Simulation summary

transition-state theory on rev-vdW-DF2//r2SCAN+rVV10 run on bare Ru(0001), reaction CCTBA → C12H9Co2O6* + H* (by C-H scission; CCTBA = dicobalt hexacarbonyl tert-butylacetylene) at a full inhibitor layer of aniline (bound by aniline → C6H6N* + ½ H2; 1.9 per nm²), less one molecule per cell,, 1.57 nm² cell, gas at 10 Pa (remark: not checked against measurements; with estimated vibrations) finished: Arrhenius activation energy E_a with the adsorbed state as initial state, T = 250 °C = 0.14 eV, log10[k(250 °C)/s⁻¹] for the adsorbed precursor state reacting = 11.7, log10 k_r (reverse reaction, k_r in s⁻¹) at 250 °C = 6.5, log10 of the reaction probability at 250 °C = 0.0
optB88-vdW//r2SCAN+rVV10 run on W(110) + (2×1)-O(3-fold hollow) at θ = 1/2, reaction MoCl5 → MoCl4* + Cl* at a full inhibitor layer of aniline (bound by aniline → C6H6N* + ½ H2; 3.5 per nm²), less one molecule per cell,, 1.70 nm² cell (remark: not checked against measurements; an unconfirmed saddle; its electronic state is in doubt) finished: transition-state level, with the zero of energy at the separated reactants = -1.71 eV, activation energy E_a referenced to the adsorbed state = 0.48 eV
transition-state theory on r2SCAN+rVV10 run on amorphous Si₃N₄ film surface with NH₂ and NH site densities of 4.3 and 4.3 nm⁻², respectively, reaction CCTBA → Co2(CO)5(C6H10)* + CO (CCTBA = dicobalt hexacarbonyl tert-butylacetylene), 1.16 nm² cell, gas at 10 Pa (remark: this method missed its lab check on sticking probabilities; a lower, reacted state exists; its edge-sharing tetrahedra may be unusually reactive; one patch of a glass that a learned potential made; the adsorbed and transition states count from slightly different forms of the surface; the reference surface relaxed to a lower form; the slab has a lower form) finished: log10(net TOF / s⁻¹) at 150 °C, without competing reactions = -7.3, log10(net TOF / s⁻¹) at 250 °C, without competing reactions = -6.0, log10(net TOF / s⁻¹) at 350 °C, without competing reactions = -5.0, log10(net TOF / s⁻¹) at 450 °C, without competing reactions = -4.3
transition-state theory on rev-vdW-DF2//r2SCAN+rVV10 run on clean copper (111) surface, reaction [C2H3O2]* + Ru(PhEt)(Et-chd) → [C2H3O2]Ru(PhEt)* + Et-chd (Ru(PhEt)(Et-chd) = (1-ethyl-1,4-cyclohexadiene)(ethylbenzene)ruthenium) at a full inhibitor layer of acetic acid (bound by AcOH → C2H3O2* + ½ H2; 6.7 per nm²), 1.48 nm² cell, gas at 10 Pa (remark: not checked against measurements; from a constrained structure, not a true saddle; the true top may be higher; with estimated vibrations) finished: log10(net TOF / s⁻¹) at 150 °C, without competing reactions = -19.0, log10(net TOF / s⁻¹) at 250 °C, without competing reactions = -15.2, log10(net TOF / s⁻¹) at 350 °C, without competing reactions = -12.7
transition-state theory on r2SCAN+rVV10 run on bare TiN(100), reaction Ru(tmm)(CO)3 → Ru(tmm)(CO)2* + CO* (Ru(tmm)(CO)3 = tricarbonyl(trimethylenemethane)ruthenium) at a full inhibitor layer of butanoic acid (bound by nPrCOOH → C4H7O2* + ½ H2; 5.6 per nm²), 1.78 nm² cell, gas at 10 Pa (remark: not checked against measurements; from a constrained structure, not a true saddle; its electronic state is in doubt; the final products' energy is unknown; with estimated vibrations) finished: log10(net TOF / s⁻¹) at 150 °C, without competing reactions = -52.8, log10(net TOF / s⁻¹) at 250 °C, without competing reactions = -43.2, log10(net TOF / s⁻¹) at 350 °C, without competing reactions = -36.6
transition-state theory on HSE06-D3(BJ)//r2SCAN+rVV10 run on α-cristobalite SiO₂(101) surface with 4.9 Si-H groups per nm², reaction Ru(PhEt)(Et-chd) → RuC16H22(H)* (in which its Ru-C bond parts, with what it took from the surface in brackets; Ru(PhEt)(Et-chd) = (1-ethyl-1,4-cyclohexadiene)(ethylbenzene)ruthenium), 1.63 nm² cell, gas at 10 Pa (remark: r2SCAN+rVV10 missed its lab check on sticking probabilities; a lower path may exist; the product can fall back, so it assumes a further step that takes 1 s; with estimated vibrations) finished: log10(net TOF / s⁻¹) at 150 °C, without competing reactions = -12.0, log10(net TOF / s⁻¹) at 250 °C, without competing reactions = -9.8, log10(net TOF / s⁻¹) at 350 °C, without competing reactions = -9.2, log10(net TOF / s⁻¹) at 450 °C, without competing reactions = -9.8
transition-state theory on rev-vdW-DF2//r2SCAN+rVV10 run on hydroxylated rutile SnO2(110), with 4.7 terminal OH and 4.7 bridging OH per nm², reaction O-H* + RuO4 → O-RuO3(OH)*, 1.29 nm² cell, gas at 10 Pa (remark: this method missed its lab check on sticking probabilities; includes a surface proton's move; sensitive to the slab's thickness; the product can fall back, so it assumes a further step that takes 1 s; the product is barely a minimum) finished: log10(net TOF / s⁻¹) at 150 °C, without competing reactions = -22.4, log10(net TOF / s⁻¹) at 250 °C, without competing reactions = -20.6, log10(net TOF / s⁻¹) at 350 °C, without competing reactions = -19.4, log10(net TOF / s⁻¹) at 450 °C, without competing reactions = -18.5
transition-state theory on optB88-vdW//r2SCAN+rVV10 run on Mo(110), with half a layer of O in threefold hollows (2×1), MoO2Cl2 adsorbed on a full inhibitor layer of butanethiol (bound by BuSH → C4H9S* + ½ H2; 5.0 per nm²), 1.82 nm² cell (remark: not checked against measurements; with estimated vibrations) finished: Arrhenius E_des for intact molecular desorption at 400 °C = 0.64 eV, log10 of the first-order rate constant for molecular desorption in s⁻¹ at 250 °C = 10.2, log10 of the first-order rate constant for molecular desorption in s⁻¹ at 400 °C = 11.6, log10 of the first-order rate constant for molecular desorption in s⁻¹ at 550 °C = 12.5
rev-vdW-DF2//r2SCAN+rVV10 run on Si(100)-(2×1), with one OH and one H on each dimer, and every OH on the same side of the row, reaction O-H* + MoCl5 → O-MoCl4* + HCl, 1.18 nm² cell (remark: not checked against measurements; other bonds change too) finished: final-state energy with products adsorbed, relative to reactants at infinite separation = -0.97 eV, ΔE_rxn (separated reactants → separated products) = -0.68 eV, reaction energy for desorption of the gaseous product = 0.29 eV
optB88-vdW//r2SCAN+rVV10 run on wurtzite CoO(0001) with 5.7 bridging OH per nm² (a model of native cobalt oxide), reaction O-H* + Hf(NMe2)4 → O-Hf(NMe2)3* + HNMe2 (Hf(NMe2)4 = tetrakis(dimethylamido)hafnium) at a full inhibitor layer of (dimethylamino)trimethylsilane (bound by SiMe3(NMe2) + H* → SiC3H9* + C2H7N; 2.8 per nm²), less one molecule per cell,, 1.40 nm² cell (remark: not checked against measurements; this method nearly closes the oxide's gap) finished: transition-state level, with the zero of energy at the separated reactants = -0.61 eV, activation energy E_a referenced to the adsorbed state = 0.06 eV, final-state energy with products adsorbed, relative to reactants at infinite separation = -1.49 eV, ΔE_rxn (separated reactants → separated products) = -1.22 eV
transition-state theory on ωB97M-V//r2SCAN+rVV10 run on a-HfO₂ (6.7 OH/nm²), reaction O-[C5H10F3Si]* + Hf(NMe2)4 → O-Hf(NMe2)3* + [C5H10F3Si]NMe2 (Hf(NMe2)4 = tetrakis(dimethylamido)hafnium) at a full inhibitor layer of (dimethylamino)dimethyl(3,3,3-trifluoropropyl)silane (bound by SiMe2(C2H4CF3)(NMe2) + H* → SiC5H10F3* + C2H7N; 1.7 per nm²), less one molecule per cell,, 1.19 nm² cell, gas at 10 Pa (remark: not checked against measurements; an unconfirmed saddle; one patch of a glass that a learned potential made; the separated products may be too high; with estimated vibrations) finished: log10(net TOF / s⁻¹) at 150 °C, without competing reactions = -10.0, log10(net TOF / s⁻¹) at 250 °C, without competing reactions = -9.1, log10(net TOF / s⁻¹) at 350 °C, without competing reactions = -8.8
transition-state theory on ωB97M-V//r2SCAN+rVV10 run on H-passivated 4H-SiC(0001) with one H atom per top-layer Si, tricarbonyl(trimethylenemethane)ruthenium adsorbed, 0.98 nm² cell, gas at 10 Pa (remark: not checked against measurements; on the hexagonally stacked one of this polytype's two terraces) finished: common logarithm of the fraction of sites occupied by the intact molecule at equilibrium at 250 °C, disregarding reactions = -9.6
r2SCAN+rVV10 run on clean cobalt (0001) surface, reaction RuCp2 → C10H9Ru* + H* (by C-H scission; RuCp2 = bis(cyclopentadienyl)ruthenium), 0.84 nm² cell finished: atoms-in-molecules (AIM) charge of the reacting Co atom at the transition state = 0.04 e, atoms-in-molecules (AIM) charge of the reacting C atom at the transition state = -0.26 e, atoms-in-molecules (AIM) charge of the reacting H atom at the transition state = -0.04 e
ωB97M-V//r2SCAN+rVV10 run on hydroxylated monoclinic ZrO2(-111), with 4.5 bridging OH per nm², carrying the product of Ru(chd)(CO)3 → Ru(chd)(CO)2* + CO, reaction Ru(chd)(CO)2* + H2 → RuH(CO)2(chd·H)*, 1.33 nm² cell (remark: not checked against measurements; other bonds change too; the path runs on past a lower product; the reference surface relaxed to a lower form) finished: final-state energy with products adsorbed, relative to reactants at infinite separation = 0.53 eV
transition-state theory on HSE06-D3(BJ)//r2SCAN+rVV10 run on amorphous Al2O3 with 7.2 OH per nm², carrying the product of Ru(chd)(CO)3 → Ru(chd)(CO)2* + CO, reaction Ru(chd)(CO)2* + H2 → Ru(chd)(CO)2(H2) (which leaves the surface), 1.11 nm² cell, gas at 10 Pa (remark: not checked against measurements; one patch of a glass that a learned potential made; the slab has a lower form) finished: activation energy from the local Arrhenius slope for gaseous product desorption at 250 °C = 0.79 eV, log10 of the desorption rate constant of the gaseous product in s⁻¹ at 250 °C = 9.7
transition-state theory on rev-vdW-DF2//r2SCAN+rVV10 run on OH-terminated disordered RuO₂ layer on Ru(0001) at 3.8 OH/nm², modelling native ruthenium oxide, reaction O-H* + HfCpCl3 → O-HfCl3* + CpH (HfCpCl3 = trichloro(cyclopentadienyl)hafnium), 1.57 nm² cell, gas at 10 Pa (remark: this method missed its lab check on sticking probabilities; a structure isn't fully relaxed; includes a change of the surface's moments; its electronic state is in doubt; one patch of a glass that a learned potential made) finished: Arrhenius activation energy E_a with the adsorbed state as initial state, T = 250 °C = 0.89 eV, log10[k(250 °C)/s⁻¹] for the adsorbed precursor state reacting = 4.9